orthorhombic AlNa₂NiO₄ (space group Imma) by r²SCAN -> ΔHf -2.04 eV per atom
Ge2Bi5 (space group Pmmn) by r2SCAN+rVV10 -> ΔHf 0.06 eV per atom
orthorhombic K₆OSe₂ (space group Cmce) by r²SCAN -> ΔHf -1.22 eV per atom
Ni2Sc2O5 (space group Cmc21) by r2SCAN+U -> ΔHf -2.67 eV per atom
monoclinic Be₃Mo₂N₆W (space group Cm) by r²SCAN -> ΔHf -0.73 eV per atom
Ho2Rh3Ge5 (space group Ibam) by r²SCAN -> ΔHf -0.83 eV per atom
monoclinic BaCrHfO₆ (space group Pc) by r²SCAN -> ΔHf -2.92 eV per atom
Cs3NaGe2Si2 (space group Pnma) by r2SCANh -> ΔHf -0.21 eV per atom